compound & case & method & remark & harmonic wavenumber [cm-1] \\
\hline
SiO2 (amorphous, surface OH: 4.1 nm⁻²) & band of the C-H stretch of CH2 bonded to C and N (the 3rd highest in wavenumber of 3 such; one mode per cell) at the reacting site after the step O-H* + SiMe3(NC4H8) → O-SiMe2(NC4H8)* + CH4, 1.5 nm² cell & rev-vdW-DF2 & such values missed their lab check in r2SCAN+rVV10; one small patch, and a learned potential made the glass; the product may have lower forms & 2902 \\